Simulation summary

According to DFT-r2SCAN, K2CaH3F (space group Immm) (+0.5% biaxial strain in the (001) plane) (remark: without LO-TO splitting) has an ω_max(Γ) of 1258 1/cm.
At the PET-OMat-S (machine-learned potential) level, Cu3Sn4 (space group C2/m) shows a bulk modulus K of 68 GPa.
At the RPA@r2SCAN level, CN3Nb2Ti2 (space group Imm2) shows a formation enthalpy of -1.29 eV atom⁻¹.
According to SCAN+rVV10, Ba2In3Ge (space group R-3m) has a calculated energy band gap of 0.00 eV.
According to DFT-HSE06, InGaAsSb (space group P4mm) (+0.75% biaxial strain in the (001) plane) has a V/N of 26.2 Å³/atom.
According to DFT-HSE06, InSi3W2 (space group P4mm) (remark: doubtful: it includes the strain energy of another functional's geometry) has a formation enthalpy of -0.04 eV atom⁻¹.
At the PET-MAD-S 1.6 (machine-learned potential) level, SnSrTe4Tl2 (space group I-42m) shows a minimum optical phonon frequency ω_min at the Γ point (imaginary modes negative) of 20.37 1/cm.
According to DFT-PBEsol, Cu3La2Zn (space group Pmm2) has a density of states within about 0.2 eV of the Fermi energy of 0.686 states/eV per atom, an isotropic shear modulus μ (Hill approximation) of 19.01 GPa, a polycrystalline Young's modulus (Hill) of 52.32 GPa, a Drude plasma energy ħω_p averaged over directions of 4.507 eV, an orientationally averaged ρλ figure of merit of 13.47 10⁻¹⁶ Ω m² and a Poisson's ratio νH in the Hill approximation of 0.376.
At the DFT (LDA) level, AgS2Y (space group P-421m) shows an effective mass of electrons of 0.49 mₑ.
At the DFT-HSE06 level, Cu2LaZn2 (space group I4/mmm) (+3% biaxial strain in the (110) plane, other dimensions held) shows a calculated energy band gap of 0.00 eV.
According to DFT (LDA), Pb2SSe (space group C2/m) has a bulk modulus K of 62 GPa.
When NbCo2Sn (Fm-3m) is measured, the density is 9.43 g/cm³ (AlCu2Mn type, X-ray density) and a = 6.146 Å (AlCu2Mn type, powder). According to DFT-r2SCAN, NbCo2Sn (space group Fm-3m) has a mass per unit volume of 9.361 g/cc, a mean nearest-neighbor separation of 2.667 Å, an a-axis length of 6.160 Å and an average distance from the Nb site to its 8 nearest neighbors of 2.667 Å.
At the AM05 level, Lu2TaNbO8 (space group I-4) shows an effective mass of electrons of 3.00 mₑ.
According to PBE0, Al2GaInN4 (space group C2/m) has a calculated minimum direct band gap of 4.311 eV.
According to PET-MAD-S 1.6+D3(BJ) (machine-learned potential), Hg3MgTe4 (space group P-43m) has a minimum optical phonon frequency ω_min at the Γ point (imaginary modes negative) of 22.62 1/cm.
At the DFT-r2SCAN level, AuBa2Cu (space group R3m) (+1.2% uniaxial strain along [1-100]) shows a V/N of 38.5 Å³/atom.
In experiments on Fe2Si (phase not stated), the formation enthalpy is -77.9 kJ/mol. At the PET-OMat-S (machine-learned potential) level, Fe2Si (space group P-3m1) shows a formation enthalpy of -0.38 eV atom⁻¹.
At the DFT-PBEsol level, HfScZr3 (space group Cm) shows a bulk modulus K of 89 GPa.
According to DFT-PBEsol, Mn (space group R-3m) (+1% biaxial strain in the (0001) plane) has a density of states within about 0.2 eV of the Fermi energy of 1.420 states/eV per atom, an avg. Fermi velocity vF of 2.863 10⁵ m/s, a total energy per atom referenced to zero strain of 3.858 meV/atom and an average of the two in-plane principal stresses (tension taken as positive) of 5.867 GPa.
At the PET-OMAD-S (machine-learned potential) level, ScY2Zn3 (space group P4/mmm) shows an elastic stiffness coefficient c44 of 47.21 GPa, a Poisson's ratio νH in the Hill approximation of 0.281, a longitudinal wave speed cL in a polycrystal of 4.360 km/s, an aggregate shear-wave velocity VS of 2.407 km/s and a Debye temperature from elastic constants of 291.9 K.
According to HISS, Se5Sn4Sr (space group Immm) (-2% uniaxial strain along [010]) has a calculated energy band gap of 0.51 eV.
According to SevenNet-l3i5 (machine-learned potential), O2Pd (space group Pa-3) has a minimum optical phonon frequency ω_min at the Γ point (imaginary modes negative) of 100.4 1/cm.
According to DFT-r2SCAN, Zn3CdSSe2Te (space group P1) (-0.8% uniaxial strain along [001]) has a V/N of 24.6 Å³/atom.
According to BEEF-vdW, GdScO3 (space group Pnma) (-3% uniaxial strain along [001]) has a maximum local spin moment of 6.759 Bohr magnetons.